When Ti(NMe2)4 adsorbed on bare Cu2O(111) (undissociated, 0.81 molecules/nm²) is calculated with r²SCAN+rVV10 (remark: partly dissociated, with a bond stretched by over 18%), the shortest interfacial Ti-O bond, adsorbate Ti to substrate O is 1.95 Å, the shortest interfacial N-Cu bond, adsorbate N to substrate Cu is 1.92 Å, the largest Δr(Ti–N) upon adsorption is 0.406 Å, the largest Δr(C–N) upon adsorption is 0.037 Å and the largest Δr(C–H) upon adsorption is -0.014 Å.